crystal  space group  case  theory  remark  result
ZnO  P63mc  interstitial lithium atom at an I₁-type stacking fault on (0001), in the q = +1 charge state  r²SCAN  not checked against measurements  minimum segregation energy over sites in the planar fault, for the side of the polar fault on which the defect has the lower energy, negative if bound to the fault -0.240 eV
GaAs  F-43m  Ti substituting for Ga at the (110) antiphase boundary, after shear displacement parallel to the boundary plane, starting from the ideal structure, defect charge q = +1  r²SCAN (VASP)  not checked against measurements  ΔE_seg (site adjacent to the fault plane, nearest position, negative = segregation favored) 0.604 eV; minimum segregation energy among sites near the fault, negative if attractive -0.041 eV
Ge  Fd-3m  B_Ge at the (111) extrinsic stacking fault, charge state 0, with its electron or hole retained, as under heavy doping  PBEsol on rescaled r²SCAN geometries (VASP)  not checked against measurements  ΔE_seg (site adjacent to the fault plane, nearest position, negative = segregation favored) 0.002 eV
Si/Ti-terminated Ti5Si3(0001) with one Ti atom 1.1 Å below the surface replaced by W  -  -  rev-vdW-DF2  this method missed its lab check on pure metals; reference state: not fully relaxed  energy of segregation from the corresponding site 3.8 Å deep to this site (negative if favorable) 0.05 eV
Mo  Im-3m  Ge solute atom at an Mo lattice site, coherent TB on (112),  r²SCAN  not checked against measurements  ΔE_seg (site adjacent to the fault plane, nearest position, negative = segregation favored) -0.077 eV; minimum segregation energy among sites near the fault, negative if attractive -0.249 eV
Cu  Fm-3m  P_Cu at the (111) extrinsic stacking fault  PBEsol on r²SCAN geometries  not checked against measurements  ΔE_seg (site adjacent to the fault plane, nearest position, negative = segregation favored) -0.137 eV
Ta in place of one Si atom 3.1 Å below the Ni-terminated δ-Ni2Si(100) surface  -  axes b < a < c  r²SCAN+rVV10 on rescaled rev-vdW-DF2 geometries  the same calculation in rev-vdW-DF2 missed its lab check on pure metals; reference state: metastable, as a structure with a displaced host atom lies lower  energy of segregation from the corresponding site 3.5 Å deep to this site (negative if favorable) -0.05 eV
Ru in place of one Si atom 0.6 Å below the Co/Si-terminated CoSi(100) surface  -  -  RPBE on rescaled rev-vdW-DF2 geometries  the same calculation in rev-vdW-DF2 missed its lab check on pure metals  energy of segregation from the corresponding site 4.4 Å deep to this site (negative if favorable) -0.67 eV
AlN  P63mc  Na interstitial at the (10-10) IDB* inversion domain boundary, in the q = +1 charge state  PBEsol on r²SCAN geometries  not checked against measurements  segregation energy at the lowest-energy site in the fault (negative = bound) -1.221 eV
Nb  Im-3m  Sn solute atom at an Nb lattice site, coherent TB on (112),, after shear displacement parallel to the boundary plane, starting from the ideal structure  RPBE on r²SCAN geometries  not checked against measurements; the reference site may not be converged  ΔE_seg (site adjacent to the fault plane, nearest position, negative = segregation favored) -0.054 eV
SiC  P63mc  substitutional Si on the C site at the (4,2) single Shockley stacking fault on the (0001) plane, 6H polytype, Zhdanov stacking sequence running towards the silicon face, in the 0 charge state  r²SCAN  not checked against measurements  ΔE_seg (site adjacent to the fault plane, nearest position, negative = segregation favored) 0.000 eV
Al3Sc  Pm-3m  Ge on Sc's site at the antiphase boundary on (111), with a shift of 1/2[1-10]  RPBE on rescaled r²SCAN geometries (VASP)  not checked against measurements; the reference site may not be converged  ΔE_seg (site adjacent to the fault plane, nearest position, negative = segregation favored) -0.866 eV
RhAl  Pm-3m  W substituting for Al at the (110) antiphase boundary, fault vector 1/2[1-11], slid laterally off the ideal configuration  r²SCAN  not checked against measurements  ΔE_seg (site adjacent to the fault plane, nearest position, negative = segregation favored) -1.393 eV
W  Im-3m  Nb solute atom at an W lattice site, coherent TB on (112),  PBEsol on r²SCAN geometries  not checked against measurements  ΔE_seg (site adjacent to the fault plane, nearest position, negative = segregation favored) 0.037 eV
Ag  Fm-3m  Mn on Ag's site at the top of the slip by 1/6[11-2] on (111)  PBEsol on r²SCAN geometries  not checked against measurements  ΔE_seg (site adjacent to the fault plane, nearest position, negative = segregation favored) 0.021 eV; minimum segregation energy among sites near the fault, negative if attractive 0.002 eV
C in place of one Ir atom 0.6 Å below the Si-terminated IrSi(011) surface  -  axes b < a < c, C relaxes off the site  RPBE on rescaled rev-vdW-DF2 geometries  the same calculation in rev-vdW-DF2 missed its lab check on pure metals; reference state: a whole plane shifted sideways, so it may depend on the slab's size  energy of segregation from the corresponding site 3.5 Å deep to this site (negative if favorable) -0.22 eV